Simulation summary

With EAM (force field), we obtain for Fe₅Pt₄Ni (P4/mmm, tetragonal) (ε_[001] = -1.5%, uniaxial) an average volume per atom of 12 Å3/atom.
Calculations on PtNi₃Ge₄ (Pm, monoclinic) (ε_[010] = +4.5%, uniaxial) with BLYP (remark: doubtful: it relaxed to a cell whose proportions differ from the given one's by over 8%) yield an average volume per atom of 16 Å3/atom.
Calculations on Y₄GeBiSe₂ (Cmmm, orthorhombic) with r2SCAN meta-GGA yield an average volume per atom of 26 Å3/atom.
Calculations on SrCaRu₂O₆ (P4/mmm, tetragonal) with SevenNet-0 (machine-learned potential) yield an average volume per atom of 12 Å3/atom.